DFT results

crystal; symmetry; system; method; remark; result
orthorhombic MgGeN2; Pna21; Ge on N's site, site 4a at 0.1 0.14 0.41, in the growth that favours it most; r²SCAN with HSE06 band edges; further charges may be stable; "formation energy at the VBM for charge state +2 2.04 eV; formation energy at the VBM for charge state +1 3.07 eV; formation energy at the VBM for charge state 0 4.60 eV; formation energy at the VBM for charge state -1 7.44 eV"
monoclinic PdSe2O5; C2/c; palladium self-interstitial; HSE06; further charges may be stable; "(+/0) defect level above the top of the valence band 1.54 eV; (+/0) defect level below the bottom of the conduction band 1.32 eV"
orthorhombic Sr2GeO4; Fddd; substitutional nitrogen impurity at the oxygen site, in the growth that favours it most; r²SCAN with HSE06 band edges; -; "formation energy at the VBM for charge state +1 1.39 eV; formation energy at the VBM for charge state 0 2.64 eV; formation energy at the VBM for charge state -1 5.57 eV"
W2SeS3; P-6m2; (0001) surface, ending in S over W, S, S, W, S and Se, from the bulk band edges; HSE06; -; electron affinity χ 3.99 eV
tetragonal SnCrMnO6; P4_2nm; (100) slab, 2 O termination above O; r²SCAN+U; -; "magnetization integrated within the sphere around each topmost Mn atom 2.59 μ_B; magnetization integrated within the sphere around each topmost Cr atom 1.59 μ_B"
alpha-Cu2BaS2; -; (210) slab, Cu termination above Cu and Ba, from the bulk band edges; HSE06; -; valence band maximum below the vacuum level 4.26 eV
monoclinic ZnRb2Br4; P2_1/c; (001) slab, Br termination above Rb; r²SCAN+rVV10; -; E_surf 0.17 J/m^2
RbSbS2; P-1; neutral Sb vacancy, site 2i at 0.31 0.42 0.85, Sb-rich; r²SCAN+rVV10; -; ΔEf 2.44 eV
rhombohedral SrLi4P2; R-3m; phosphorus vacancy; r²SCAN with HSE06 band edges; further charges may be stable; "(2+/+) defect level above the top of the valence band 0.53 eV; (2+/+) defect level below the bottom of the conduction band 1.12 eV; (+/0) defect level above the top of the valence band 1.62 eV; (+/0) defect level below the bottom of the conduction band 0.03 eV"
cubic YRbCs2F6; Fm-3m; (210) slab, F termination above 2 Cs, from the bulk band edges; r2SCAN; -; valence band maximum below the vacuum level 7.50 eV
triclinic C9H7NaO7; P-1; (111) slab, H termination above H (out of HO), NaC2, O (out of HO) and O, from the bulk band edges; HSE06; -; valence band maximum below the vacuum level 6.67 eV
triclinic Sr2CuH2Se4O12; P-1; neutral hydrogen vacancy, H-rich; r2SCAN; -; "unrelaxed defect formation energy 2.95 eV; Δμ_tot 1 μ_B"